{"compound": "pseudocubic Si3P4", "space_group": "P-43m", "method": "r²SCAN", "E_form [eV per atom]": -0.14}
{"compound": "orthorhombic In3Pd4Ti", "space_group": "Pmmn", "method": "r²SCAN", "E_form [eV per atom]": -0.58}
{"compound": "tetragonal Y8Ge5Sb", "space_group": "I-4", "method": "r2SCAN+rVV10", "E_form [eV per atom]": -1.05}
{"compound": "trigonal TiMn2Sr3O9", "space_group": "P-3m1", "method": "r²SCAN", "E_form [eV per atom]": -2.90}
{"compound": "cubic Pt2La2O7", "space_group": "Fd-3m", "method": "r²SCAN", "E_form [eV per atom]": -2.13}
{"compound": "rhombohedral RhAl3S6", "space_group": "R3", "method": "rev-vdW-DF2", "E_form [eV per atom]": -0.98}
{"compound": "rhombohedral AuPt3Sb8", "space_group": "R-3", "method": "r2SCAN+rVV10", "E_form [eV per atom]": -0.40}
{"compound": "tetragonal SnGa4Ir2Ru", "space_group": "P-4n2", "method": "r²SCAN", "E_form [eV per atom]": -0.38}
{"compound": "Ni23Pt19", "space_group": "Cmmm", "method": "r²SCAN", "E_form [eV per atom]": -0.08}
{"compound": "monoclinic WSnBa2O6", "space_group": "P21/c", "method": "r²SCAN", "E_form [eV per atom]": -2.52}
{"compound": "orthorhombic NiCa2Si3", "space_group": "Pmmn", "method": "r²SCAN", "E_form [eV per atom]": -0.59}
{"compound": "Na2Ba4C12H7", "space_group": "P-6m2", "method": "r2SCAN+rVV10", "E_form [eV per atom]": -0.27}